First-principles data

formula & space group & case & functional & remark & result \\
\hline
2H-MoSSe & P63mc & sheet, 2 layers & LDA & doubtful & ionization potential 6.08 eV \\
AgMg2Y & F-43m & neutral C_i, 32-atom simulation cell & GGA-PBEsol & - & density of states within about 0.4 eV of the Fermi level 0.522 states/eV per atom \\
BaH3N3Sr5 & P31m & - & HSE & - & density 4.252 g/cm³; mean distance to the nearest neighbour 2.601 Å; lattice constant a 6.502 Å; lattice constant c 6.618 Å; mean distance from Ba to its 6 nearest neighbours 2.821 Å; mean distance from Sr to its 6 nearest neighbours 2.719 Å \\
BaAgSbSe3 & P21/m & (010) surface, 4.2 Å film & HISS+SOC & - & calculated band gap 2.42 eV \\
Nb2RuV3 & Cmmm & - & OFR2 & - & density of states within about 0.4 eV of the Fermi level 0.989 states/eV per atom \\
Ge3Y5 & P63/mcm & Co_Ge, 8.33% Co doping & LDA & - & density of states within about 0.4 eV of the Fermi level 0.743 states/eV per atom \\
AsGaIn7P7 & Pm & neutral v_In (site 6 of 7), 32-atom simulation cell & r²SCAN & - & calculated widest gap near the Fermi level 0.770 eV; calculated gap between filled and empty levels 0.000 eV \\
Pt4Cu5Al & P-1 & Li substituting for Cu (next to 2 Al, 6 Cu and 4 Pt), 1 in 15 & r²SCAN & - & lattice constant a 4.409 Å; lattice constant b 5.271 Å; lattice constant c 6.165 Å; mean distance from the doped site to its 12 nearest neighbours 2.652 Å; change in volume per atom 0.162 % \\
2H delafossite CuO2Y(11-20) & - & 5.3 Å thick & LDA & - & ionization potential 4.06 eV \\
Cl3INa2Sn & Amm2 & - & HSE & - & volume 29.9 Å³ per atom \\
Ni5In2Sn & Cmmm & - & GGA-PBEsol & - & volume 13.8 Å³ per atom \\
RhZn2Al6 & P-62m & - & mBEEF & doubtful: it includes the strain energy of another functional's geometry & formation energy -0.30 eV per atom \\
GeSi2Sn2 & C2/m & P_Ge, 1 in every 6 substituted & PET-OMAD-S (machine-learned potential) & - & substitution energy -0.07 eV \\
AgSn4Se5 & I4/m & (100) surface, 9.2 Å film & GGA-PBEsol & - & work function 4.55 eV \\
C12Nb7P2Ta7V7 & P1 & intermediate pair & r²SCAN & - & shortest distance between the two P atoms 4.439 Å \\
MgY2Rh3 & P-3m1 & Ir substituting for Rh (next to 4 Mg and 4 Y), 1 in 18 & HSE & - & substitution energy 0.50 eV \\
As2FeO6Sr2 & C2/m & - & PBEsol+DMFT & - & largest lasting moment of a d shell in the paramagnet 3.860 μB; largest instantaneous moment of a d shell 3.880 μB \\
TlCO2H & - & (001) film, about 9 Å thick, with Se for the outermost O & optB88-vdW & - & ionization potential 5.55 eV \\
RuCuGa2 & P4/mmm & (110) surface, 8.8 Å film & WC & - & calculated band gap 0.00 eV \\
Cu5In & Cmmm & Zn_Cu (site 1 of 3), 1 in every 30 substituted & HSE & - & density of states within about 0.4 eV of the Fermi level 0.241 states/eV per atom \\
NiPt2Ru3(010) & Cm & 4.1 Å thick & HSE & - & calculated band gap 0.00 eV \\
Ag2KO4Rb & Amm2 & - & WC & doubtful: it includes the strain energy of another functional's geometry & energy of mixing from RbAgO2 and KAgO2 in the Cmcm structure 4.273 meV/atom \\
In2PSb & I-42d & - & r²SCAN+D3(BJ) & - & calculated band gap 0.51 eV \\
CdS2Se3Zn4(11-20) & R3m & 4.0 Å thick & HISS & - & calculated band gap 3.79 eV \\
Al2Ru3Ti & - & slab model of the (010) surface, film thickness ~13 Å, {110}-oriented with respect to the parent cubic axes, Ag in place of the outermost Al & GGA-PBEsol & - & mean distance to the nearest neighbour 2.563 Å; height between the outermost atoms 11.40 Å; distance from a replaced site to the nearest atom of the rest of the film 2.684 Å \\
TaNb2WS8 & Pmm2 & Sb substituting for S (next to 1 Nb and 2 Ta), 1 in 16 & rev-vdW-DF2 & - & density of states within about 0.4 eV of the Fermi level 0.535 states/eV per atom \\
FePt4Rh5 & P4/mmm & - & GGA-PBEsol & not the ground state & lattice constant a 2.705 Å; lattice constant c 18.97 Å \\
AuGaTe3(010) & P-1 & 12.8 Å thick & HSEsol & - & ionization potential 4.91 eV \\
GdNi4In & F-43m & - & HISS & - & density of states within about 0.4 eV of the Fermi level 0.393 states/eV per atom; spin polarisation near the Fermi level -10.41 %; largest spin moment on one atom 6.974 μB \\
HfTa2MoC3 & R3m & (11-20) surface, 7.8 Å film & SCAN+rVV10 & - & density of states within about 0.2 eV of the Fermi level 0.554 states/eV per atom \\
Ag2Al3Sr & P6/mmm & neutral Xe_i, 36-atom simulation cell & r²SCAN & - & largest shift of a host atom 0.696 Å \\
Cu3Ni3Sc2 & R32 & - & r²SCAN & - & lattice constant a 7.078 Å; lattice constant c 7.446 Å; density 7.041 g/cm³; mean distance to the nearest neighbour 2.471 Å; mean distance from Sc to its 12 nearest neighbours 2.704 Å \\